Calculated properties

crystal & space group & method & result \\
\hline
Ba3Cd4Cu2Ge6 & I4/mmm & r²SCAN & energy above competing phases 10 meV/atom; states at Fermi level 0.23 per eV per atom \\
Bi4O5Se & P2/c & r2SCAN+rVV10 & energy above competing phases 32 meV/atom \\
Hf2LuO8Ta & P1 & r²SCAN & energy above competing phases 30 meV/atom \\
LuNi3Zn2 & P6/mmm & r²SCAN & energy above competing phases 28 meV/atom \\
LiLa2DyS5 & Cmc21 & GGA-PBE & energy above competing phases 32 meV/atom \\
Hg3Re2O8 & P-1 & r2SCAN+rVV10 & energy above competing phases 23 meV/atom; cohesive energy 4.45 eV/atom \\
Li3RhGe & R3m & r2SCAN+rVV10 & energy above competing phases 30 meV/atom; states at Fermi level 0.33 per eV per atom \\
Co2CsF7 & Pbam & r²SCAN & energy above competing phases 42 meV/atom \\
FeLaSb6Th2 & C2 & r²SCAN & energy above competing phases 46 meV/atom; states at Fermi level 0.27 per eV per atom \\
RuOCl2·2H2O & C2/m & r2SCAN+rVV10 & energy above competing phases 2 meV/atom \\
As3K3Sb4 & P-3 & GGA-PBE & energy above competing phases 29 meV/atom \\
Br2CsCu2I & Pm & r2SCAN+rVV10 & energy above competing phases -6 meV/atom \\
Ag2Ni2O5Ti & Pm & r2SCAN+U & energy above competing phases 28 meV/atom \\
Y2NiFeO6 & P21/c & r²SCAN & energy above competing phases 7 meV/atom \\
H4Mg2Ni & C2/c & r2SCAN+rVV10 & energy above competing phases -53 meV/atom \\
LuV2Ga4 & I4/mmm & r²SCAN & energy above competing phases -53 meV/atom; states at Fermi level 0.43 per eV per atom \\
K4Pt3Sb2 & P-3m1 & r2SCAN+rVV10 & energy above competing phases 7 meV/atom \\
Ca2Os2Al2B & I4/mmm & r²SCAN & energy above competing phases 3 meV/atom \\
Cs5F11Ni2Rb2 & I4/mmm & r²SCAN & energy above competing phases 3 meV/atom \\
CsNaMn2As2 & P4mm & r2SCAN+rVV10 & energy above competing phases 31 meV/atom \\
NiHfTa2O8 & P2 & GGA-PBE & energy above competing phases 55 meV/atom; cohesive energy 6.97 eV/atom \\
AuInZr & F-43m & GGA-PBE & energy above competing phases -26 meV/atom \\
K2Te4Zn3 & P42/nnm & r2SCAN+rVV10 & energy above competing phases 36 meV/atom \\
I6Li2Te & P-31m & r2SCAN+rVV10 & energy above competing phases -20 meV/atom \\
VO(PO4) & P-1 & r2SCAN+rVV10 & energy above competing phases 21 meV/atom \\
As2FeSr2 & Ibam & r2SCAN+rVV10 & energy above competing phases 35 meV/atom \\
WFeAl4 & F222 & r²SCAN & energy above competing phases 101 meV/atom; states at Fermi level 0.27 per eV per atom \\
HgAu2Se2 & C2/m & r2SCAN+rVV10 & energy above competing phases 37 meV/atom \\
LiO2Sm & Pnma & r²SCAN & energy above competing phases 11 meV/atom \\
ClFeO & P42/m & r2SCAN+rVV10 & energy above competing phases 32 meV/atom \\
FeIK2O6 & R-3m & r²SCAN & energy above competing phases 33 meV/atom \\
CuF8V & C2/m & r2SCAN+U & energy above competing phases 15 meV/atom \\